Simulation summary

We ran rev-vdW-DF2 on a bilayer of PtSSe (Se-Pt-S from the bottom) on PtSSe (S-Pt-Se from the bottom) in AbC AbC stacking (sites lettered from the bottom, anions in capitals) (remark: not checked against measurements; sensitive to the choice of valence shells) and found that its interlayer spacing d (between the facing atomic planes) is 2.828 Å.
We ran ωB97M-V/SMD//B3LYP-D4 on F⁻-induced Ti–O bond scission in the TiO₂ model cluster Ti(OH)F₂-OTi(OH)₃ in water (3 additional explicit H₂O, etchant at 1 mol L⁻¹, path starting with binding of the new group at the metal center) (remark: this method missed its lab check; the change with temperature is unreliable; the metal has fewer neighbors than in many solids, so may react far more easily than its film; the metal may hold too few waters; ωB97M-V's barriers on metals are below measured ones; forms with a further bridge, which can be much lower, were left out) and found that its Gibbs free energy barrier at 80 °C (largest rise from the reactants or any preceding minimum) is 42.4 kJ mol⁻¹ and its log10 k (Eyring, per bond, k in s⁻¹, 80 °C, 1 M etchant) is 6.6.
We ran PBEsol on the band of the C-N stretch of N bonded to C and Mo (mixed with the rock of CH3 bonded to C; skeletal bend at C bonded to three C and N; the lower in wavenumber of 2 such; one mode per cell) at the reacting site after the step N-H* + Mo(NtBu)2(NMe2)2 → N-Mo(NtBu)2(NMe2)* + HNMe2 on β-Si3N4(0001) with 6.0 NH2 and 6.0 NH per nm² (1.5 nm² cell) (remark: such values missed their lab check in r2SCAN+rVV10; the product may have lower forms) and found that its harmonic vibrational frequency is 1187 cm^-1.
We ran PBEsol on HSE06 geometries on Ba on Hf's site next to Sn on Hf's site in monoclinic HfO2 (space group P21/c) (charge -1, spin 1/2, about C1 symmetry, nucleus: Sn with 6 O at 1.99 to 2.15 Å, part of the defect, 2.91 Å from the atom with the most spin) (remark: the isotropic part lacks core polarization) and found that its isotropic ¹¹⁹Sn hyperfine coupling constant A_iso is 104 MHz and its axial component b of the tin-119 hyperfine tensor (A∥ = A_iso + 2b) is 3.43 MHz.
When ZrS₂ (space group P3̄m1, no. 164) (1T polytype, pulled in tension in the [0001] direction, other stresses relaxed) is calculated with r²SCAN+rVV10, the lateral strain normal to both the tensile axis and [21̄1̄0] at 12.5% elongation is -0.1 % and the lateral strain normal to both the tensile axis and [21̄1̄0] at 15% elongation is -0.1 %.
When an ordered alloy with Ru substituting for 1 of 16 Cu atoms in Cu (space group Fm3̄m, no. 225) (neutral Cu₁₅Ru cell with Im-3m symmetry, [110] tension, lateral contraction and shears free to relax) is calculated with r²SCAN (remark: run without spin, though a magnetic state lies lower at the highest stress), the true stress at 1% elongation is 1.41 GPa, the true stress at 2.5% elongation is 3.14 GPa, the true stress at 5% elongation is 4.84 GPa, the true stress at 6.2% elongation is 5.16 GPa, the true stress at 6.8% elongation is 5.20 GPa and the true stress at 7.5% elongation is 5.15 GPa.
We ran PBEsol ΔSCF on r²SCAN+rVV10 geometries on a C atom (in C2H6N; bonded to 3 H and N; C-N 1.44 Å; one of 3 alike) of the adsorbed product of the step Hf(NMe2)3* → Hf(NMe2)2* + NMe2* (earlier: Hf(NMe2)4 dissociates at its bond to NMe2) on clean m-ZrO₂(1̄11) (at a coverage of 0.75/nm²) (remark: its lab check passed, but had no case like this; the product may have lower forms) and found that its C 1s core-level binding energy (CLBE, from the surface's pre-adsorption vacuum level, aligned to one measured peak) is 290.21 eV.
We ran PBEsol on a-Mo₄₅Si₃₀O₂₅ (formed by rapid cooling of the melt) (remark: its elements have begun to separate, so it may depend on the cell's size; a learned potential made the glass) and found that its typical O–O nearest-neighbor distance is 2.53 Å, its O-to-closest-Si separation (typ.) is 1.65 Å, its O-to-closest-Mo separation (typ.) is 2.17 Å, its typical Si–Si nearest-neighbor distance is 2.61 Å, its Si-to-closest-Mo separation (typ.) is 2.48 Å and its typical Mo–Mo nearest-neighbor distance is 2.61 Å.
We ran r²SCAN-D4/SMD//B3LYP-D4 on the aqueous cleavage of the In-N bond of In(OH)F(H₂O)-NHIn(OH)₂(H₂O) (a cluster model of InN) by H₂O₂ (keeping its O-O bond) (3 additional explicit H₂O, etchant at 1 mol L⁻¹, path starting with binding of the new group at the metal center) (remark: this method missed its lab check; the metal has fewer neighbors than in many solids, so may react far more easily than its film; the metal may hold too few waters; ωB97M-V's barriers on metals are below measured ones; forms with a further bridge, which can be much lower, were left out) and found that its activation free energy at 25 °C (largest rise from the reactants or any earlier minimum, on or off the pathway) is 62.5 kJ mol⁻¹ and its log10 k (Eyring, per bond, k in s⁻¹, 25 °C, 1 M etchant) is 1.8.
We ran LAK with a full core hole on r²SCAN geometries on an O atom (neighbours In at 2.08 Å (which has 6 O), In at 2.11 Å (6 O), In at 2.16 Å (5 O)) in amorphous In-Zn-O with In:Zn = 1:1 (no defects, quench #7, broadening = 1 eV, energy calibrated to expt. ZnO peak) (remark: not checked against measurements; a learned potential made the glass) and found that its σ_peak (O K-edge absorption, 1st of 5 peaks) is 0.93 Mb, its cross section at the 2nd of 5 maxima in the O K-edge NEXAFS is 0.70 Mb, its peak absorption cross section σ_peak at the oxygen K edge (3rd peak out of 5) is 0.60 Mb, its O K-edge NEXAFS peak height (absolute cross section, 4th of 5 peaks) is 0.68 Mb and its O K-edge NEXAFS peak height (absolute cross section, 5th of 5 peaks) is 0.33 Mb.
When the reaction Ge-Se + H2O → Ge-OH + H-Se of one molecule with one Ge-Se bond in amorphous GeSe2 (at one 2.4 Å bond picked as typical, with the attacked Ge bonded to 4 Se, and the leaving Se to 2 Ge at an angle of 101° to the bond) is calculated with transition-state theory on r²SCAN+rVV10 (remark: not checked against measurements; a learned potential made the glass; may be several orders of magnitude too high; the highest of 2 saddles; no tunnelling or back reaction), the log₁₀ of the elementary-step rate constant in s⁻¹ once the molecule has reached the bond, at 25 °C is -12.3 and the log10(r/s⁻¹) for the per-bond rate r at 25 °C and an equilibrium gas pressure of 1 bar is -12.7.
We ran transition-state theory with Eckart tunneling on ωB97M-V//ωB97X-D3(BJ) on the gas-phase ligand exchange Co(acac)2 + SiH₂Cl₂ → Co(acac)Cl + SiH₂ClOC(CH₃)(CHC(CH₃)(O)) (acac: acetylacetonate) (remark: not checked against measurements) and found that its base-10 logarithm of the limiting high-pressure rate constant k∞ in cm³ molecule⁻¹ s⁻¹ at 100 °C is -18.9, its base-10 logarithm of the limiting high-pressure rate constant k∞ in cm³ molecule⁻¹ s⁻¹ at 200 °C is -18.2, its base-10 logarithm of the limiting high-pressure rate constant k∞ in cm³ molecule⁻¹ s⁻¹ at 300 °C is -17.7 and its base-10 logarithm of the limiting high-pressure rate constant k∞ in cm³ molecule⁻¹ s⁻¹ at 400 °C is -17.3.
When atomic S on the N-terminated ε-TaN(10-11) surface (S at 1.2 at./nm², strongest binding site) is calculated with BEEF-vdW on rescaled rev-vdW-DF2 geometries (remark: the same calculation in rev-vdW-DF2 missed its lab check on pure metals), the energy of adsorption per S atom from H₂S gas with release of H₂ gas (negative for an exothermic process) is -2.94 eV.
We ran PBEsol on r²SCAN geometries on Zr migration by the vacancy mechanism in PtAl2 (space group Fm-3m) (on Al's site, paired with a vacancy of Al) (remark: not checked against measurements) and found that its vacancy–solute binding energy, positive for attraction is 0.20 eV.
When Ca on Ga's site next to a vacancy of O in β-Ga2O3 (space group C2/m) (charge +3, spin 1, on the Ga site with 4 O at a mean 1.84 Å and the O site with 3 Ga at a mean 1.91 Å, about C1 symmetry, nucleus: O with 3 Ga at 1.84 to 1.98 Å, 2.55 Å from the atom with the most spin) is calculated with r²SCAN on HSE06 geometries, the ¹⁷O quadrupole coupling constant is 2.69 MHz and the spin density integrated over the atom's Voronoi cell is 0.154 electrons.
When a vertically stacked bilayer of PtSSe over SnS₂ (PtSSe ordered S-Pt-Se from below) in AbC AbC stacking (atomic planes listed from the bottom, A/B/C for anions, layers strained to share one in-plane unit cell) is calculated with r²SCAN+rVV10 (remark: not checked against measurements), the calculated band-gap energy is 1.13 eV.
When an O atom (bonded to 4 Hf at 2.14 to 2.31 Å; 2.3 Å from the defect's centre; 5.2 Å into the monoclinic HfO2 from the interface) at an O vacancy (charge +1; spin moment 1 μB; 5.9 Å into the monoclinic HfO2 from the interface) in a stack of monoclinic HfO2(001) on amorphous SiO2 is calculated with PBEsol ΔSCF on HSE06 geometries (remark: atoms' shifts narrowly missed their lab check; one small model of the interface), the O 1s ΔBE, initial-state part (with defect minus without, same atom) is 0.53 eV and the O 1s chemical shift due to final-state effects, relative to the same atom in the defect-free system is -0.12 eV.
We ran r²SCAN on AuSn (space group P6₃/mmc, no. 194) (NiAs-type crystal, [0001] tensile test, cell otherwise free to relax) and found that its true stress at 10% elongation is 3.70 GPa.
When an O atom (neighbours In at 2.12 Å (which has 5 O), Ga at 2.12 Å (5 O), In at 2.24 Å (5 O), In at 2.29 Å (6 O); 2.77 Å from the defect) at interstitial H (charge -1; as H on metal; nearest metals In at 1.8 Å, In at 2.6 Å, In at 2.9 Å, In at 3.0 Å and In at 3.1 Å) in amorphous multicomponent oxide with In, Ga and Zn cations in a mole ratio of 10:1:1 is calculated with r²SCAN (remark: such values missed their lab check; a learned potential made the glass; the structure isn't a minimum in HSE06; usually not the lowest form at this charge), the C_Q(¹⁷O) is 1.24 MHz and the quadrupole asymmetry parameter η is 0.36.
When a loss peak (mostly the C-H stretch of CH3 bonded to N; the 3rd highest in wavenumber of 3 such) in the infrared difference spectrum (after less before, reacting groups only, field normal to the surface, 20 cm-1 line width) of the step NMe2* + H* → HNMe2 (earlier: HNMe2 dissociates at a bond to H) on bare iridium (111) substrate (simulation cell of 1.0 nm²) is calculated with r²SCAN+rVV10 (remark: not checked against measurements; the product may have lower forms), the IR intensity loss per cell (equivalent single line of the same peak height) is 4.2 km/mol.
We ran LAK ΔSCF on r²SCAN geometries on the nearest metal to an H on metal at interstitial H (charge -1) in amorphous In-Zn-O with In:Zn = 2:1 (remark: not checked against measurements; a learned potential made the glass; without the cell's charged background, about 0.2 eV higher per unit of positive charge; some sites aren't minima in HSE06; some sites include a lasting rearrangement of the glass; most sites probably have a lower form) and found that its average In 3d binding energy shift for 17 sites occupied by In, with respect to the In average in the defect-free film is -0.09 eV, its min. ΔBE(In 3d) (17 In sites, vs. mean In BE of the defect-free film) is -0.44 eV, its XPS binding-energy shift of In 3d from the indium average in the defect-free film (highest value among 17 sites where the probed atom is In) is 0.21 eV, its In 3d XPS binding energy shift from the indium average of the defect-free film, mean of the 3 sites coordinated to 4 O and 1 H is -0.02 eV and its In 3d XPS binding energy shift from the indium average of the defect-free film, mean of the 14 sites coordinated to 5 O and 1 H is -0.11 eV.
We ran r²SCAN with semicore states on a Ga atom (bonded to 5 O at 1.89 to 2.15 Å) in amorphous In-Ga-O with In:Ga = 1:1 (defect-free quenched configuration #8) (remark: such values missed their lab check; a learned potential made the glass; the sign means little, as η is near 1) and found that its gallium-71 quadrupolar coupling C_Q is 16.9 MHz.
We ran rev-vdW-DF2 on an ordered monolayer of the amine C4H11N (R-NH2 → RNH2*, R = butyl) on pristine RuO₂(110) (2.55 molecules per square nanometre, with 1 in the computational cell) (remark: r2SCAN+rVV10's magnetism here may be an artefact; without spin, though the layer may be magnetic) and found that its number of tail bonds in the gauche conformation is 0 per cell, its mean number of adsorbate–substrate bonds is 1 per molecule and its adsorbate–substrate bond distance r(N–Ru) is 2.15 Å.
We ran HSE06 on r²SCAN geometries on an In atom (neighbours O at 2.13, 2.17, 2.19, 2.29, 2.35 and 2.44 Å; nearest metal Zn at 3.07 Å; 3.6 Å from the defect) at an O vacancy holding one H (charge 0; as H on metal; the missing O was bonded to 1 In, 1 Ga and 2 Zn; nearest metals Zn at 1.8 Å, Ga at 1.9 Å, Zn at 2.1 Å, In at 2.6 Å and Zn at 3.3 Å) in amorphous multicomponent oxide with In, Ga and Zn cations in a mole ratio of 4:2:3 (remark: a learned potential made the glass; it may ionize in a larger cell; this form is never the stable one in HSE06) and found that its spin-up minus spin-down s-electron count in the atomic PAW sphere is 0.007 electrons, its l = 1 projected spin population in the atom's PAW augmentation sphere is 0.001 electrons and its d-projected spin population within the atomic PAW sphere is 0.000 electrons.
We ran r²SCAN+rVV10 on the reaction O-InMe2* + MeNH2 → O-InMe(NHMe)* + CH4 (co-reactant's ligand exchange; following O-H* + InMe3 → O-InMe2* + CH4; the grafted In is bonded to one O and one OH of the surface) on low-cristobalite SiO₂(101) carrying 4.9 single (Q³) SiOH groups per 100 Å² (simulation cell of area 1.63 nm²) and found that its zero-point vibrational energy (ZPVE) correction to the barrier from the adsorbed state is -0.12 eV and its ZPE(TS) − ZPE(separated reactants) is -0.09 eV.
We ran harmonic transition-state theory on r²SCAN+rVV10//rev-vdW-DF2 on the reaction Al(N(CH3)2)3* → Al(N(CH3)2)2* + N(CH3)2* on Al/Ni-terminated NiAl(110) precovered with 2.4 acac per nm² (1.64 nm² cell, acac: acetylacetonate) (remark: the same calculation in rev-vdW-DF2 missed its lab check on clean surfaces' barriers; may be too fast, as any rise to the separated fragments isn't counted) and found that its log10(kf/s⁻¹) at 200 °C is 4.2, its log10(kf/s⁻¹) at 300 °C is 5.7, its log10(kf/s⁻¹) at 400 °C is 6.8 and its log10 of the probability of reaction per impinging gas molecule at 300 °C, provided the layer does not block it is -7.5.
We ran r²SCAN on an O self-interstitial in hexagonal La₂O₃ (space group P3̄m1, no. 164) (μ_tot(q = +2) = 0 μB, μ_tot(q = +1) = 1 μB, q = +1 in a metastable atomic configuration) (remark: one charge is never the lowest (negative U); one vibration describes it poorly; from an extrapolated curve; such barriers missed their lab check, and real ones can be far lower) and found that its Eb (Marcus), electron capture, q = +2 is 0.10 eV.
We ran r²SCAN-D4//ωB97X-D3(BJ) on the Ti(CH₃)Cl₂ + SiH₃Cl abstraction channel of the gas-phase Ti(CH₃)Cl₃ + SiH₃ reaction (remark: the same calculation in ωB97M-V missed its lab check on activation energies) and found that its ΔH‡ (298 K, doublet path, vs. separated reactants) is -8.7 kJ mol⁻¹.
We ran optB88-vdW//rev-vdW-DF2 on the loss of one O atom from adsorbed CO₂ to the Ru(101̄5) surface, leaving CO* and O*, at an oxygen precoverage of 8.9 atoms per nm² (A = 1.35 nm²) (remark: not checked against measurements; the layer rearranges into a higher form than its reference, and a lower one may exist; the search may have missed a lower arrangement of the layer) and found that its reaction energy with each species adsorbed separately is 0.16 eV.
When a Zn atom (neighbours O at 1.93, 1.98, 2.02 and 2.11 Å; nearest metal Ga at 2.75 Å; 2.3 Å from the defect) at interstitial H (charge +1; as a hydroxyl; nearest metals Zn at 2.3 Å, Zn at 2.6 Å, In at 2.7 Å, Ga at 2.7 Å and Zn at 2.7 Å) in non-crystalline InGaZnO₄ formed by cooling at 270 kelvin per picosecond is calculated with r²SCAN (remark: such values missed their lab check; a learned potential made the glass), the ⁶⁷Zn NQCC (C_Q) is 21.2 MHz and the quadrupole asymmetry parameter η is 0.69.
We ran harmonic transition-state theory on r²SCAN+rVV10//rev-vdW-DF2 on the reaction Co(tmeda)Cl2* → Co(tmeda)Cl* + Cl* on Si-terminated CoSi2(111) precovered with 8.1 H per nm² (1.49 nm² cell, tmeda: tetramethylethylenediamine) (remark: the same calculation in rev-vdW-DF2 missed its lab check on clean surfaces' barriers; an adsorbed state may be short-lived; it may split as it lands; the layer has a lower arrangement that the search missed; the barrier may be far too high, as the path may not begin at the reactant's lowest pose; the barrier may be far too high, as the top wasn't joined to the reactant; no saddle, as the path falls straight to the products; may be too fast, as any rise to the separated fragments isn't counted) and found that its log10(kf/s⁻¹) at 200 °C is 7.5, its log10(kf/s⁻¹) at 300 °C is 8.2 and its log10(kf/s⁻¹) at 400 °C is 8.7.
We ran ωB97X-D3(BJ) on the reactant-side complex on the gas-phase abstraction pathway from Si(OCH₃)₄ + Br to Si(OCH₂)(OCH₃)₃ + HBr (S = 1/2) and found that its C–H distance (bond broken in the reaction) is 1.10 Å, its C-H Mayer bond order (bond broken by the reaction) is 0.97, its bromine–hydrogen distance for the bond that the reaction forms is 3.15 Å and its MBO of the Br–H bond that forms in the reaction is 0.00.